Simulation summary

compound  space group  case  theory  result
metaboric acid  Cc  -  DFT (r2SCAN)  electronic part of the relative permittivity (ε_el) 2.69; min. optical phonon freq. (Γ point) 202 cm^-1; highest Γ-point phonon frequency including LO–TO splitting 3372 cm^-1
RbKZrTe3  C2/m  -  hybrid DFT (HSE06)  computed band gap 1.77 eV
Ni4SiB  P4/nbm  (101) surface, no spin  DFT (r2SCAN)  specific surface energy 2.14 J/m2
(102)-oriented KCu2Te2 surface  I4/mmm  -  DFT (r2SCAN)  specific surface energy 0.26 J/m2
CsCu3S2  P-3m1  -  DFT (r2SCAN)  net spin moment 0.00 μ_B/atom
Al2Ge2O7  P2/m  -  DFT (r2SCAN)  energy above the convex hull of competing phases 17 meV atom⁻¹
La3Al2I4  P2_1/m  -  DFT (r2SCAN)  volume 38.0 Å³ per atom
MnCoAs  F-43m  -  r²SCAN, quasi-harmonic to first order  r2SCAN-calculated average linear thermal expansivity at T = 300 K 12.5 ppm/K; r²SCAN mean coefficient of linear thermal expansion (CLTE) between 300 and 1000 K 13.4 ppm/K; average Grüneisen parameter at 300 K (r2SCAN) 1.62; r2SCAN thermal pressure coefficient at 300 K 4.43 MPa/K